DFT results

compound & case & functional & remark & result \\
\hline
bare TiN(100) & reaction Mo(CO)6 → Mo(CO)5* + CO* at a full inhibitor layer of ethanethiol (bound by EtSH → C2H5S* + ½ H2; 5.0 per nm²), 1.78 nm² cell & optB88-vdW//r²SCAN+rVV10 & not checked against measurements; its electronic state is in doubt & surface reaction barrier starting from the adsorbed state 2.20 eV \\
amorphous Al₂O₃ film surface with an areal OH density of 7.2/nm² & reaction O-H* + MoO2(acac)2 → O-MoO2(acac)* + Hacac (MoO2(acac)2 = bis(acetylacetonato)dioxomolybdenum) at a full inhibitor layer of bis(dimethylamino)dimethylsilane (bound by SiMe2(NMe2)2 + H* → SiC4H12N* + C2H7N; 1.8 per nm²), supercell area of 1.11 nm² & ωB97M-V//r²SCAN+rVV10 & not checked against measurements; a higher saddle may lie on the way; an unconfirmed saddle; crowded by its periodic images; one patch of a glass that a learned potential made; the slab has a lower form & surface reaction barrier starting from the adsorbed state 0.79 eV \\
OH-terminated 4H-SiC(0001) (one OH per surface Si atom) & reaction O-H* + Hf(OtBu)4 → O-Hf(OtBu)3* + tBuOH (Hf(OtBu)4 = tetrakis(tert-butoxo)hafnium), supercell area of 1.80 nm² & ωB97M-V//r²SCAN+rVV10 & r2SCAN+rVV10 missed its lab check on barriers; on the hexagonally stacked one of this polytype's two terraces & surface reaction barrier starting from the adsorbed state 0.47 eV; energy of the transition state with respect to the separated reactants -0.50 eV \\
bare Cu(100) slab & reaction Ru(EtCp)2 → C14H17Ru* + H* (by C-H scission; Ru(EtCp)2 = bis(ethylcyclopentadienyl)ruthenium) at a full inhibitor layer of butanethiol (bound by BuSH → C4H9S* + ½ H2; 5.9 per nm²), less one molecule per cell,, supercell area of 1.01 nm² & r²SCAN+rVV10 & not checked against measurements; a higher saddle may lie on the way; crowded by its periodic images; the reference layer relaxed to a lower form & surface reaction barrier starting from the adsorbed state 2.65 eV \\
hydroxylated monoclinic HfO₂(1̄11) slab with a terminal OH density of 2.3 nm⁻² and a bridging OH density of 2.3 nm⁻² & reaction C4H9S* → C4H8 + S* + H* at a full inhibitor layer of butanethiol (bound by BuSH + OH* → C4H9S* + H2O; 3.8 per nm²), supercell area of 1.31 nm² & HSE06-D3(BJ)//r²SCAN+rVV10 & r2SCAN+rVV10 missed its lab check on layers' densities and losses & activation energy (E_act) 2.95 eV; reaction energy before product desorption 2.01 eV; reaction energy to the separated products 2.75 eV; ΔE_des (gaseous product) 0.74 eV \\
(0001) surface of β-Si₃N₄ bearing 6.0 chlorine atoms and 6.0 NH groups per square nanometer & reaction MoF6 → MoF5(Cl)* + F* (in which the surface's Si-Cl bond parts, with what it took from the surface in brackets), supercell area of 1.50 nm² & rev-vdW-DF2//r²SCAN+rVV10 & r2SCAN+rVV10 missed its lab check on barriers & surface reaction barrier starting from the adsorbed state 1.74 eV; energy of the transition state with respect to the separated reactants 1.55 eV \\
bare Pt(111) slab & reaction C2H3O2* + H2O → AcOH + OH* at a full inhibitor layer of acetic acid (bound by AcOH → C2H3O2* + ½ H2; 7.2 per nm²), supercell area of 1.67 nm² & RPBE//r²SCAN+rVV10 & r2SCAN+rVV10 missed its lab check on layers' densities and losses; a higher saddle may lie on the way; includes a rearrangement of the surface & surface reaction barrier starting from the adsorbed state 0.49 eV \\
H-terminated Si₀.₅Ge₀.₅(100)-(2×1) (one H per dimer atom) & reaction Si-H* + MoO2Cl2 → Si-Cl* + MoHO2Cl, supercell area of 1.22 nm² & optB88-vdW//r²SCAN+rVV10 & r2SCAN+rVV10 missed its lab check on barriers; one random arrangement of the alloy & surface reaction barrier starting from the adsorbed state 0.91 eV; energy of the transition state with respect to the separated reactants 0.38 eV \\
SiOCH model surface of methylated a-SiO₂ (2.8 Si-CH₃/nm², 1.4 OH/nm²) & reaction Ru(acac)2(CO)2 → Ru(acac)2(CO)* + CO (Ru(acac)2(CO)2 = bis(acetylacetonato)dicarbonylruthenium) at a full inhibitor layer of acetic acid (bound by AcOH + OH* → C2H3O2* + H2O; 0.7 per nm²), supercell area of 1.45 nm² & r²SCAN+rVV10 & not checked against measurements; crowded by its periodic images; one patch of a glass that a learned potential made; the slab may have a lower form & surface reaction barrier starting from the adsorbed state 2.25 eV \\
O-precovered Mo(110) (θ = 0.5 ML, threefold hollows, 2×1 structure) & reaction RuCp2 → C10H9Ru* + H* (by C-H scission, on the surface's metal atoms; RuCp2 = bis(cyclopentadienyl)ruthenium), supercell area of 1.12 nm² & rev-vdW-DF2//r²SCAN+rVV10 & r2SCAN+rVV10 missed its lab check on barriers & surface reaction barrier starting from the adsorbed state 0.78 eV; energy of the transition state with respect to the separated reactants 0.11 eV \\
amorphous Ta2O5 with 4.7 OH per nm² & reaction O-H* + Ru(cymene)(chd) → O-Ru(chd)(cymene·H)* (Ru(cymene)(chd) = (1,3-cyclohexadiene)(p-cymene)ruthenium), 1.27 nm² cell & r²SCAN+rVV10 & this method missed its lab check on barriers; a lower path may exist; one patch of a glass that a learned potential made; the slab has a lower form & surface reaction barrier starting from the adsorbed state 1.59 eV; energy of the transition state with respect to the separated reactants 0.09 eV \\
pristine cubic TaN(100), distorted & reaction Hf(NMe2)4 → C8H23HfN4* + H* (by C-H scission, on the surface's metal atoms; Hf(NMe2)4 = tetrakis(dimethylamido)hafnium), supercell area of 1.54 nm² & r²SCAN+rVV10 & this method missed its lab check on barriers; a structure isn't fully relaxed; includes a rearrangement of the surface; the ideal slab's distortion is peculiar to this cell & surface reaction barrier starting from the adsorbed state 0.92 eV \\
bare Ru(0001) slab & reaction C7H15F3NSi* → CH2* + C6H13F3NSi* at a full inhibitor layer of (dimethylamino)dimethyl(3,3,3-trifluoropropyl)silane (bound by SiMe2(C2H4CF3)(NMe2) → SiC7H15NF3* + ½ H2; 1.9 per nm²), supercell area of 1.57 nm² & optB88-vdW//r²SCAN+rVV10 & r2SCAN+rVV10 missed its lab check on layers' densities and losses & activation energy (E_act) 0.23 eV \\
hydroxylated wz-ZnO(0001) slab with a bridging OH surface density of 5.6 nm⁻² & reaction [C6H6N]* + MoCl5 → Cl* + [C6H6N]MoCl4 at a full inhibitor layer of aniline (bound by aniline + OH* → C6H6N* + H2O; 4.9 per nm²), less one molecule per cell,, supercell area of 1.44 nm² & optB88-vdW//r²SCAN+rVV10 & not checked against measurements; from a constrained structure, not a true saddle; the adsorbed precursor is ionized, so this holds only at about one per cell; the polar slab has an unscreened field; the reference layer relaxed to a lower form & surface reaction barrier starting from the adsorbed state 1.70 eV \\
Si(100)-(2×1), with one NH2 and one H on each dimer, and every NH2 on the same side of the row & reaction N-H* + MoO2Cl2 → N-MoO2Cl* + HCl, 1.18 nm² cell & r²SCAN+rVV10 & this method missed its lab check on barriers & surface reaction barrier starting from the adsorbed state 0.54 eV; energy of the transition state with respect to the separated reactants -0.68 eV \\
TiC(100) (clean surface) & reaction RuO4 → RuO2* + O* + O*, supercell area of 1.21 nm² & optB88-vdW//r²SCAN+rVV10 & r2SCAN+rVV10 missed its lab check on barriers; a structure isn't fully relaxed; its electronic state is in doubt; the path was followed in a higher electronic state & surface reaction barrier starting from the adsorbed state 1.06 eV; energy of the transition state with respect to the separated reactants -3.07 eV; highest energy barrier from a minimum lying on the path itself 1.33 eV \\
bare W(110) slab & reaction [C2H3O2]* + WF6 → F* + [C2H3O2]WF5* at a full inhibitor layer of acetic acid (bound by AcOH → C2H3O2* + ½ H2; 7.4 per nm²), supercell area of 1.48 nm² & r²SCAN+rVV10 & not checked against measurements; a higher saddle may lie on the way; its electronic state is in doubt; the adsorbed precursor is ionized, so this holds only at about one per cell & surface reaction barrier starting from the adsorbed state 3.03 eV \\
NiAl(110) (clean surface) & reaction Ru(tmm)(CO)3 → Ru(tmm)(CO)2* + CO* (Ru(tmm)(CO)3 = tricarbonyl(trimethylenemethane)ruthenium), supercell area of 0.92 nm² & RPBE//r²SCAN+rVV10 & r2SCAN+rVV10 missed its lab check on barriers; a higher saddle may lie on the way; a lower path may exist; the adsorbed molecule has a nearly broken bond & surface reaction barrier starting from the adsorbed state 0.53 eV \\
amorphous-like RuO₂ layer on Ru(0001) with 3.8 surface OH per nm² (modelling Ru's native oxide) & reaction O-H* + HfCp(OMe)3 → O-Hf(OMe)3* + CpH (HfCp(OMe)3 = (cyclopentadienyl)trimethoxohafnium), supercell area of 1.57 nm² & r²SCAN+rVV10 & this method missed its lab check on barriers; includes a change of the surface's moments; includes a rearrangement of the surface; one patch of a glass that a learned potential made & surface reaction barrier starting from the adsorbed state 1.55 eV \\
amorphous Si2N2O with 1.7 NH2, 3.4 OH and 3.4 NH per nm² & reaction O-H* + MoOCl4 → O-MoCl4(OH)*, 1.18 nm² cell & HSE06-D3(BJ)//r²SCAN+rVV10 & r2SCAN+rVV10 missed its lab check on barriers; a lower path may exist; its edge-sharing tetrahedra may be unusually reactive; one patch of a glass that a learned potential made; the slab has a lower form & surface reaction barrier starting from the adsorbed state 1.19 eV; energy of the transition state with respect to the separated reactants -0.06 eV \\
hydroxylated monoclinic ZrO2(-111), with 4.5 bridging OH per nm², carrying the product of O-H* + Ru(dmpd)2 → O-Ru(dmpd)* + Hdmpd & reaction Ru(dmpd)* + H2 → RuH(dmpd)* + H* (with that H on an atom that held the fragment), supercell area of 1.33 nm² & HSE06-D3(BJ)//r²SCAN+rVV10 & not checked against measurements; includes a rearrangement of the surface; the precursor's own reaction is doubtful & surface reaction barrier starting from the adsorbed state 0.87 eV \\
bare Co(0001) slab & reaction C6H17N2Si* → CH2* + C5H15N2Si* at a full inhibitor layer of bis(dimethylamino)dimethylsilane (bound by SiMe2(NMe2)2 → SiC6H17N2* + ½ H2; 0.7 per nm²), supercell area of 1.47 nm² & rev-vdW-DF2//r²SCAN+rVV10 & r2SCAN+rVV10 missed its lab check on layers' densities and losses & activation energy (E_act) 0.13 eV \\
clean C54-TiSi₂(001) surface & reaction C5H7O2* + H2 → Hacac + H* at a full inhibitor layer of acetylacetone (enol) (bound by Hacac → C5H7O2* + H*; 2.6 per nm²), supercell area of 1.57 nm² & optB88-vdW//r²SCAN+rVV10 & r2SCAN+rVV10 missed its lab check on layers' densities and losses; from a constrained structure, not a true saddle; the slab has a lower form & surface reaction barrier starting from the adsorbed state 1.10 eV; energy of the transition state with respect to the separated reactants 1.01 eV \\
amorphous MoO3 with 4.1 OH per nm² (a model of molybdenum's native oxide), carrying the product of Ru(cymene)(chd) → Ru(cymene)* + chd & reaction Ru(cymene)* + H2 → Ru(H2)* + cymene, supercell area of 1.46 nm² & optB88-vdW//r²SCAN+rVV10 & not checked against measurements; a lower path may exist; from a constrained structure, not a true saddle; includes a rearrangement of the surface; one patch of a glass that a learned potential made; the precursor's own reaction is doubtful & surface reaction barrier starting from the adsorbed state 1.07 eV \\
bare β-Mo2N(001) & reaction HfCl4 → HfCl3* + Cl*, supercell area of 1.44 nm² & rev-vdW-DF2//r²SCAN+rVV10 & r2SCAN+rVV10 missed its lab check on barriers; its electronic state is in doubt; r2SCAN+rVV10's magnetism here may be an artefact; the slab has a lower form & surface reaction barrier starting from the adsorbed state 0.84 eV; energy of the transition state with respect to the separated reactants -2.69 eV \\
amorphous WO3 with 4.1 OH per nm² (a model of tungsten's native oxide), carrying the product of O-H* + MoO2Br2 → O-MoO2Br* + HBr & reaction MoO2Br* + H2 → (MoO2Br·H2)* (with its H-H bond parted), 1.46 nm² cell & HSE06-D3(BJ)//r²SCAN+rVV10 & not checked against measurements; a spin crossing wasn't calculated; one patch of a glass that a learned potential made; the path was followed in a higher electronic state & surface reaction barrier starting from the adsorbed state 1.84 eV; energy of the transition state with respect to the separated reactants 1.69 eV \\